First-principles data

HSE06-D3(BJ)//r2SCAN+rVV10 gives the etch step (*Si)2(*SiI)SiI + I(g) → (*Si)2SiI2 + *SiI• (I• breaking the Si-Si dimer bond) on I-terminated Si(100)-(2×1), one I per dimer atom (lateral cell area of 1.18 nm²) (remark: this method missed its lab check on barriers; a higher saddle may lie on the way; a ligand bridges two atoms, which the equation doesn't show; includes the strain of a crowded layer; its electronic state is in doubt; semilocal DFT tends to lower or remove radicals' barriers; the saddle may be that of another motion) a transition-state energy relative to the final state, ETS − EFS of -0.03 eV. HSE06-D3(BJ)//r2SCAN+rVV10 with a CCSD(T) cluster correction predicts that the etch step (*O)3Si(CH3) + HF(g) + NH3(g) → (*O)3SiF + CH4(g) + NH3(g) (HF replacing CH3, with NH3 as the proton's relay) on amorphous SiO2 with 4.1 Si-CH3 per nm² (at the Si that starts bonded to O at 1.61, O at 1.64, O at 1.66 and C at 1.84 Å, whose 1.84 Å bond breaks, 1.45 nm² cell) (remark: r2SCAN+rVV10 missed its lab check on barriers; a higher saddle may lie on the way; may include the release of crowding strain; one patch of a glass that a learned potential made; one site of one small amorphous model; the saddle covers only a later part of the step; the saddle covers only part of the step) has an activation energy of the reverse reaction starting from the adsorbed products of 2.89 eV. HISS predicts that Si_2O≡Si dangling bond near the interface in Si(001)/SiO2/HfO2 (0.5 Å into the Si from interface 4, the lower (001) face of Si against SiO2, total charge +1, reaction: Si-H + H on an anion → bare Si + H2) (remark: one path at one site in one model; the same calculation in HSE06 missed its lab check) has a back-reaction barrier, Eb,rev of 0.68 eV.